Simulation summary

We ran OFR2 on Ta4GeP3 [C2] (remark: doubtful: the cell and its end members may not have kept one structure) and found that its ΔE_mix vs. I41md TaGe and I41md TaP is 11.77 meV atom⁻¹.